With r²SCAN+D3(BJ), we obtain for Al_Ir[0] in Al5Cu3Ir2 [C2/m] (30-atom cell) an electronic density of states near the Fermi level (within about 0.4 eV) of 0.254 states/eV per atom.

With DFT-r2SCAN, we obtain for Zn6Cu5Pt [Immm] (remark: doubtful: it relaxed to a cell whose proportions differ from the given one's by over 8%) an electronic density of states near the Fermi level (within about 0.4 eV) of 0.258 states/eV per atom.

With TM, we obtain for a neutral O interstitial in La3Co2Sn7 [P2/m] (24-atom cell) an electronic density of states near the Fermi level (within about 0.4 eV) of 0.594 states/eV per atom.

With DFT-PBEsol, we obtain for Te_Sb in PbFrSb [C2/m] (1 in 12) an electronic density of states near the Fermi level (within about 0.4 eV) of 0.232 states/eV per atom.